formula  symmetry  case  theory  remark  result
gas-phase dissociative electron attachment e⁻ + ZnCl(NEtMe) → Zn(NEtMe) + Cl⁻  -  -  ωB97M-V//ωB97X-D3(BJ)  not checked against measurements  thermochemical threshold energy at 0 K 1.07 eV
CN adsorbed on Al/Co-terminated CoAl(110)  -  -  r2SCAN+rVV10//rev-vdW-DF2  the same calculation in rev-vdW-DF2 missed its lab check; the slab's lower magnetic state isn't used  formation energy (against CH4(g), NH3(g) and H2(g)) 1.74 eV
surface V_Rh on RhAl(211) (CsCl prototype, Al/Rh termination)  -  ideal cut  DFT (r2SCAN)  not checked against measurements; uses lower magnetic states in which it wasn't relaxed; this ideal face wouldn't be stable in equilibrium  effective formation energy (against the bulk, stoichiometric crystal at 300 °C) -0.02 eV
polar orthorhombic (space group No. 29) HfO2 co-substituted with Y (6.25% of cation sites) and Ti (3.12% of cation sites) plus compensating O-site vacancies (1.56% of O sites)  -  stress-free, one quasi-random Hf29Y2TiO63 cell, uniform polarization reversal through the tetragonal structure  r2SCAN+rVV10  the tetragonal structure is distorted  mean travel of the anions relative to the cations 0.534 Å; effective charge of an anion over its travel -1.95 e
amorphous gallium-zinc oxide (5:1 Ga:Zn)  -  O atom (bonded to 2 Ga and 1 Zn at 1.81 to 1.98 Å), defect-free, quenched sample 1  DFT (r2SCAN)  such values missed their lab check; a learned potential made the glass  quadrupole coupling C_Q of ¹⁷O 4.65 MHz; field-gradient asymmetry η 0.77
monoclinic HfO2(010) between W(110) electrodes with 5.6 more O per nm²  -  model's only W atom bonded to eight W and one O in the electrode in a stack  PBEsol on r2SCAN geometries  atoms' shifts narrowly missed their lab check; one small model of the interface  initial-state W 4f binding-energy shift (relative to the mean line inside the electrode) -0.08 eV
cubic GaAs (gallium arsenide)  F-43m, cubic  C_As at the As core of the 30° Shockley partial dislocation, Burgers vector 1/6⟨112⟩, line along ⟨110⟩, glide plane (111), core structure: glide set, with its core atoms paired along the line, one defect per 16.0 Å of line  DFT (r2SCAN)  -  distance from C to its nearest atom (at the core, charge -1) 2 Å; Löwdin charge of C (at the core, charge -1) -0.77 e; distance of its best site from the core's centre (charge -1) 4.4 Å; excess Voronoi volume of its best site in the clean core (charge -1) -4.8 %
the gas-phase dissociative ionization e⁻ + SeH(NCO) → SeH⁺ + NCO + 2 e⁻  -  -  B2GP-PLYP-D3(BJ)//ωB97X-D3(BJ)  not checked against measurements  thermochemical threshold energy at 0 K 12.26 eV
orthorhombic CaPtIn  Pnma, orthorhombic  r2SCAN structure, axes b < a < c  LAK  -  mean Fermi velocity 6.70 ×10⁵ m/s
Pt(CH3)2(CO)2* → Pt(CH3)(CO)2* + CH3* on Si-terminated PtSi(011) (b < a < c)  -  -  harmonic transition-state theory on RPBE//rev-vdW-DF2  it probably has a faster way to split  log10 of the forward rate constant in s⁻¹ (200 °C) 7.5; log10 of the forward rate constant in s⁻¹ (300 °C) 8.3; log10 of the forward rate constant in s⁻¹ (400 °C) 8.8; log10 of the backward rate constant in s⁻¹ (300 °C, per site at unit coverages) -5.8; log10 of the reaction probability per collision from the gas (300 °C) -8.2
O vacancy near the interface of amorphous SiO2 on single-layer MoS2  -  1.8 Å into the amorphous SiO2 from interface 1, at a site bonded to 2 Si  HSE06+D3(BJ)  one site in one model  net spin moment (charge state +1) 1 μB; shortest distance across the vacancy, Si-Si (charge state +1) 4.54 Å; largest Hirshfeld spin of one atom, on Si (charge state +1) 0.61 μB
cleavage of the Si–Br bond in SiH2(SiH3)–Br (a cluster model of halogen-etched silicon) by HF in aqueous solution  -  3 further explicit waters, etchant at 1 mol/L, an alternative to the lowest path found, direct path with no adduct  ωB97M-V/SMD//B3LYP-D4  this method missed its lab check  Gibbs energy barrier at 25 °C (largest rise from the reactants or any minimum reached first) 29.3 kJ/mol
a-SiO2 with an OH site density of 4.1 sites/nm²  -  reaction O-H* + HfCp2Cl2 → O-Hf(C5H5)2Cl* + HCl (HfCp2Cl2 = dichlorobis(cyclopentadienyl)hafnium) at a full inhibitor layer of bis(dimethylamino)dimethylsilane (bound by SiMe2(NMe2)2 + H* → SiC4H12N* + C2H7N; 2.1 per nm²), less one molecule per cell,, 1.45 nm² cell, gas at 10 Pa  transition-state theory on r2SCAN+rVV10  not checked against measurements; one patch of a glass that a learned potential made; the reference layer relaxed to a lower form; the slab has a lower form; with estimated vibrations  log10 of the net rate per site in s⁻¹, ignoring competing reactions (150 °C) -6.6; log10 of the net rate per site in s⁻¹, ignoring competing reactions (250 °C) -5.8; log10 of the net rate per site in s⁻¹, ignoring competing reactions (350 °C) -5.2
vacancy of N beside a vacancy of N in free-standing monolayer h-BN  -  -  r2SCAN+rVV10  the conduction band edge is a weakly bound state; such values missed their lab check  transition level below conduction band (+2/+1) 6.82 eV; transition level below conduction band (+1/0) 4.85 eV; transition level below conduction band (0/-1) 1.37 eV
Pd-for-S substitution in a freestanding 2H-phase MoS2 monolayer  -  -  hybrid DFT (HSE06)  a hybrid suits the metal reservoir poorly; not checked against measurements  formation energy when neutral (from fcc Pd and α-S) 2.38 eV
antipolar orthorhombic (Pbca) ZrO2 with Ni on 3.12% of the cation sites and compensating vacancies on 1.56% of the O sites  -  stress-free, one quasi-random Zr31NiO63 cell  DFT (r2SCAN)  not checked against measurements  energy relative to the polar Pca21 phase -1.5 meV per formula unit
amorphous In-Ga-Zn-O (In:Ga:Zn = 2:3:1)  -  O atom (neighbours Ga at 1.83 Å (which has 4 O), Zn at 1.93 Å (4 O), Zn at 2.02 Å (4 O), Zn at 2.19 Å (5 O)), defect-free, quenched sample 2  LAK ΔSCF on r2SCAN geometries  not checked against measurements; a learned potential made the glass  core-level O 1s binding-energy shift (relative to its element's mean in the defect-free film) 0.64 eV
m-hafnium oxide  -  Zr-C pair (Zr(Hf)–C(O)), charge +3, at a 3-fold site of O, C1 symmetry  PBEsol at r2SCAN's lattice  -  mean distance from C to 2 O neighbours (for the defect's C) 1.394 Å
a-Si2N2O with NH2, OH and NH surface densities of 1.7, 3.4 and 3.4 nm⁻²  -  reaction O-H* + Hf(NMe2)4 → O-Hf(NMe2)3* + HNMe2 (with further changes of bonds; Hf(NMe2)4 = tetrakis(dimethylamido)hafnium), 1.18 nm² cell, gas at 10 Pa  transition-state theory on optB88-vdW//r2SCAN+rVV10  r2SCAN+rVV10 missed its lab check on sticking probabilities; its edge-sharing tetrahedra may be unusually reactive; one patch of a glass that a learned potential made; other bonds change too; the slab has a lower form; with estimated vibrations  log10 of the reverse rate constant in s⁻¹ (250 °C) 5.3
Y,Ti-codoped t-Hf0.5Zr0.5O2 (P42/nmc) with 6.25% Y and 3.12% Ti on the cation sublattice and 1.56% of O sites vacant for charge compensation  -  stress-free, one quasi-random Zr15Hf14Y2TiO63 cell  DFT (LDA)  not checked against measurements  mean optical permittivity 5.38
the gas-phase reaction Al(CH3CH(CH2)CH3)2(Me-amd) → Al(CH3CH(CH2)CH3)2 + Me-amd  -  Me-amd: N,N'-dimethylacetamidinate  PBE0-D3(BJ)  not checked against measurements  reaction enthalpy at 298 K 481.5 kJ/mol; reaction entropy at 298 K and 1 bar 198 J/(mol K)
K–Rh pair (neutral atoms, isolated)  -  lowest electronic state found, head-on collision, by centre-of-mass energy  scalar-relativistic MP2  not checked against measurements  distance of closest approach (at 30 eV) 1.272 Å; distance of closest approach (at 100 eV) 1.019 Å; distance of closest approach (at 300 eV) 0.803 Å; distance of closest approach (at 1000 eV) 0.575 Å; distance of closest approach (at 3000 eV) 0.393 Å
gas-phase reaction La(EtCp)3 → La(EtCp)2 + EtCp  -  -  a collision-limit estimate on PBE0-D3(BJ)  not checked against measurements  log10 of an upper bound on the high-pressure rate constant in s⁻¹ (200 °C) -23.4; log10 of an upper bound on the high-pressure rate constant in s⁻¹ (300 °C) -15.6; log10 of an upper bound on the high-pressure rate constant in s⁻¹ (400 °C) -10.1
isolated slab with 6 metal-atom layers built from bulk P42/nmc ZrO2 in the (001) orientation  -  indexed on a 3.6 × 3.6 × 5.2 Å cell, with 2 × (O replaced by NH) on each face per 26 Å² cell  HSE06 on r2SCAN+rVV10 geometries  not checked against measurements; sensitive to the arrangement of H; the k-mesh can miss a band edge  electron affinity (from the bulk band edge, mean of both faces) 1.09 eV
wurtzite AlN with Mg and Zr substituting for 12.5% and 12.5% of all cations, respectively, and successively filling neighboring (0001) planes  -  stress-free, Al36Mg6Zr6N48 cell, single domain  hybrid DFT (HSE06)  not checked against measurements  piezoelectric constant e33 1.34 C/m²; piezoelectric constant e31 -0.49 C/m²; piezoelectric constant e15 -0.46 C/m²; piezoelectric constant e31,f of a clamped film -0.97 C/m²
gaseous SnH3(SiH3)  -  name: trihydrido(silyl)tin  CCSD(T)//ωB97X-D3(BJ)  not checked against measurements; the ion is at best metastable  adiabatic electron affinity -0.07 eV; anion vertical detachment energy 1.14 eV
gaseous AsO(OH)2  -  name: dihydroxooxoarsenic  ωB97M-V without VV10//ωB97X-D3(BJ)  not checked against measurements  mean static electronic polarizability 6.68 Å³
amorphous gallium-zinc oxide (1:1 Ga:Zn)  -  Zn atom (neighbours O at 1.91, 2.00, 2.06 and 2.09 Å; nearest metal Zn at 2.66 Å; 4.35 Å from the defect) at an O vacancy (charge +1; the missing O was bonded to 2 Ga and 2 Zn; nearest metals Ga at 1.7 Å, Zn at 2.0 Å, Ga at 2.5 Å, Zn at 2.7 Å and Zn at 2.9 Å)  HSE06 on r2SCAN geometries  not checked against measurements; a learned potential made the glass; the isotropic part lacks core polarization; this form is never the stable one in HSE06  isotropic ⁶⁷Zn hyperfine coupling 8.5 MHz; principal ⁶⁷Zn hyperfine value (smallest in size) 8.3 MHz; principal ⁶⁷Zn hyperfine value (middle in size) 8.3 MHz; principal ⁶⁷Zn hyperfine value (largest in size) 9.1 MHz
transformation of Ti(OH)3(NHTi(OH)3) into Ti(OH)3(OS(O)2(OH)) by aqueous H2SO4 with release of Ti(OH)3(NH2)  -  undissociated molecules at 1 mol/L in pure water, no explicit solvent  LC-ωPBE-D3(BJ)/SMD//B3LYP-D4  checked against only a few measurements  Gibbs energy of reaction at 25 °C -99.6 kJ/mol
gaseous SO2F2  -  name: sulfuryl fluoride  r2SCAN-D4//ωB97X-D3(BJ)  this method's mean absolute error is over its lab check's limit  adiabatic electron affinity 1.46 eV
silicon-I  -  Sn-In pair (Sn(Si)–In(Si)), charge 0, spin 1/2, about C3v symmetry, nucleus: Si with 4 Si at 2.35 to 2.36 Å, 3.76 Å from the atom with the most spin, mean of 3 alike  DD-PBE0 on HSE06 geometries  -  net spin on the atom (in its Voronoi cell) 0.029 electrons
interstitial H at the coincidence interface of CoAl(110) with Si-terminated 3C-SiC(111)  -  one solute atom per 0.90 nm², matched at 8:11 surface cells, rotated by 12.4°, SiC strained by 3.1% and -3.3%  RPBE  not checked against measurements; an idealized interface, with no sites tried inside the SiC; the host has moments that may be an artifact; the interface was relaxed in a higher electronic state  segregation energy from an interstitial site in bulk CoAl (negative if bound) (most stable site) -0.92 eV